{"formula": "HfV2GeO8", "sg": "#115", "case": "lattice fixed to that of HfZr2GeO8", "xc": "PBEsol", "nearest-neighbor distance averaged over all atoms [Å]": 1.950, "average distance from the V site to its 4 nearest neighbors [Å]": 1.931}
{"formula": "NaLiO8Cl2", "sg": "#38", "case": "(100) biaxial strain, ε∥ = +2.4%, ε⊥ = 0", "xc": "PBE", "nearest-neighbor distance averaged over all atoms [Å]": 1.596, "shortest Li–neighbor distance in the first coordination shell [Å]": 2.210, "longest Li–neighbour distance in the first coordination sphere [Å]": 2.428}
{"formula": "InAl5P6", "sg": "#8", "case": "lattice fixed to that of GaAl5P6", "xc": "PBE", "nearest-neighbor distance averaged over all atoms [Å]": 2.363, "average distance from the In site to its 4 nearest neighbors [Å]": 2.502}
{"formula": "Co2Ni2SiGe3", "sg": "Pm", "case": "on the lattice of Pd2Ni2SiGe3", "xc": "r²SCAN", "nearest-neighbor distance averaged over all atoms [Å]": 2.371, "average distance from the Co site to its 10 nearest neighbors [Å]": 2.609}
{"formula": "GeNiSi", "sg": "F-43m", "case": "on the lattice of PtNiSi", "xc": "PBEsol", "nearest-neighbor distance averaged over all atoms [Å]": 2.405, "average distance from the Ge site to its 4 nearest neighbors [Å]": 2.405}
{"formula": "Ru2PtNi", "sg": "P4mm", "case": "+2.4% biaxial strain in the (001) plane, other dimensions held", "xc": "PBE", "nearest-neighbor distance averaged over all atoms [Å]": 2.657, "shortest Ni–neighbor distance in the first coordination shell [Å]": 2.661, "longest Ni–neighbour distance in the first coordination sphere [Å]": 2.761}
{"formula": "Ag5As", "sg": "R32", "case": "+1.6% biaxial strain in the (0001) plane, other dimensions held", "xc": "PBEsol", "nearest-neighbor distance averaged over all atoms [Å]": 2.870, "shortest As–neighbor distance in the first coordination shell [Å]": 2.878, "longest As–neighbour distance in the first coordination sphere [Å]": 2.952}
{"formula": "InGa4AlN6", "sg": "#8", "case": "uniaxial ε_[100] = +2%, ε⊥ = 0", "xc": "LDA", "nearest-neighbor distance averaged over all atoms [Å]": 1.940, "shortest In–neighbor distance in the first coordination shell [Å]": 2.094, "longest In–neighbour distance in the first coordination sphere [Å]": 2.122}
{"formula": "alpha-SnO", "sg": "P4/nmm", "case": "+2% biaxial strain in the (001) plane, other dimensions held", "xc": "rVV10", "nearest-neighbor distance averaged over all atoms [Å]": 2.289, "shortest O–neighbor distance in the first coordination shell [Å]": 2.289, "longest O–neighbour distance in the first coordination sphere [Å]": 2.289}
{"formula": "GeGa2Te4", "case": "ultrathin sheet", "xc": "PBEsol", "nearest-neighbor distance averaged over all atoms [Å]": 2.761, "z_max − z_min of the atomic positions [Å]": 10.08, "unit-cell edge length a [Å]": 4.005, "average distance from the Ga site to its 6 nearest neighbors [Å]": 2.839}
{"formula": "Mn2P2S3Se3", "sg": "#146", "case": "(0001) biaxial strain, ε∥ = +3%, ε⊥ = 0", "xc": "rev-vdW-DF2", "nearest-neighbor distance averaged over all atoms [Å]": 2.245, "shortest P–neighbor distance in the first coordination shell [Å]": 2.069, "longest P–neighbour distance in the first coordination sphere [Å]": 2.233}
{"formula": "monoclinic AlNbO4", "case": "uniaxial ε_[100] = +1%, ε⊥ = 0", "xc": "PBE", "nearest-neighbor distance averaged over all atoms [Å]": 1.874, "shortest Al–neighbor distance in the first coordination shell [Å]": 1.871, "longest Al–neighbour distance in the first coordination sphere [Å]": 1.995}
{"formula": "MgCd2", "sg": "#12", "case": "(001) biaxial strain, ε∥ = +2%, ε⊥ = 0", "xc": "PBEsol", "nearest-neighbor distance averaged over all atoms [Å]": 3.048, "shortest Cd–neighbor distance in the first coordination shell [Å]": 3.038, "longest Cd–neighbour distance in the first coordination sphere [Å]": 3.180}
{"formula": "KLaRu2O6", "sg": "#123", "case": "[110], [001] shear strain component = +3.6%", "xc": "PBEsol", "nearest-neighbor distance averaged over all atoms [Å]": 2.087, "shortest O–neighbor distance in the first coordination shell [Å]": 1.861, "longest O–neighbour distance in the first coordination sphere [Å]": 1.998}
{"formula": "double perovskite Cs2NaInCl6", "case": "(001) biaxial strain, ε∥ = +1.6%, ε⊥ = 0", "xc": "PBEsol", "nearest-neighbor distance averaged over all atoms [Å]": 2.788, "shortest Cl–neighbor distance in the first coordination shell [Å]": 2.515, "longest Cl–neighbour distance in the first coordination sphere [Å]": 2.802}
{"formula": "Sc2GaN3", "sg": "#164", "case": "lattice fixed to that of Sc2AlN3", "xc": "PBEsol", "nearest-neighbor distance averaged over all atoms [Å]": 2.160, "average distance from the Ga site to its 6 nearest neighbors [Å]": 2.130}
{"formula": "CdSn2GeO4", "sg": "Cm", "case": "on the lattice of MgSn2GeO4", "xc": "rev-vdW-DF2", "nearest-neighbor distance averaged over all atoms [Å]": 2.121, "average distance from the Cd site to its 4 nearest neighbors [Å]": 2.309}
{"formula": "FePdB2", "sg": "I-4m2", "case": "on the lattice of FeCoB2", "xc": "PBEsol", "nearest-neighbor distance averaged over all atoms [Å]": 1.900, "average distance from the Pd site to its 7 nearest neighbors [Å]": 2.212}
{"formula": "SnCdSeTe", "sg": "#160", "case": "lattice fixed to that of SnZnSeTe", "xc": "PBEsol", "nearest-neighbor distance averaged over all atoms [Å]": 2.840, "average distance from the Cd site to its 6 nearest neighbors [Å]": 2.849}
{"formula": "CoB", "sg": "#62", "case": "uniaxial ε_[100] = +2%, ε⊥ = 0", "xc": "PBEsol", "nearest-neighbor distance averaged over all atoms [Å]": 1.960, "shortest Co–neighbor distance in the first coordination shell [Å]": 2.078, "longest Co–neighbour distance in the first coordination sphere [Å]": 2.142}
{"formula": "W2V2S7Se", "sg": "#6", "case": "lattice fixed to that of W2Mo2S7Se", "xc": "PBE+D3(BJ)", "nearest-neighbor distance averaged over all atoms [Å]": 2.371, "average distance from the V site to its 6 nearest neighbors [Å]": 2.366}
{"formula": "Ba3Pb2", "sg": "P43212", "case": "on the lattice of Ba3Sn2", "xc": "LDA", "nearest-neighbor distance averaged over all atoms [Å]": 3.289, "average distance from the Pb site to its first coordination shell [Å]": 3.035}
{"formula": "Sn4SSeTe2", "sg": "#6", "case": "lattice fixed to that of Ge4SSeTe2", "xc": "rev-vdW-DF2", "nearest-neighbor distance averaged over all atoms [Å]": 2.782, "average distance from the Sn site to its 3 nearest neighbors [Å]": 2.819}
{"formula": "TiMoTe4", "sg": "P-6m2", "case": "+3% shear strain between [11-20] and [0001]", "xc": "rVV10", "nearest-neighbor distance averaged over all atoms [Å]": 2.785, "shortest Mo–neighbor distance in the first coordination shell [Å]": 2.781, "longest Mo–neighbour distance in the first coordination sphere [Å]": 2.785}